At the r2SCAN+rVV10 level, Sr2Ir2Sn [C2/c] (element: Sn) shows a range of ¹¹⁹Sn Mössbauer isomer shifts across sites of 0.00 mm/s and a ¹¹⁹Sn quadrupole splitting of 1.26 mm/s.